First-principles data

compound & system & functional & interatomic distance d_Na–O from the defect Na, averaged over 3 adjacent O atoms [Å] & interatomic distance d_F–Zn from the defect F, averaged over 3 adjacent Zn atoms [Å] & net μ_spin [μB] \\
\hline
zinc oxide (ZnO) & Na-F pair (Na_Zn–F_O), charge state 0, Cs symmetry & r2SCAN meta-GGA & 2.172 & 2.111 & 0 \\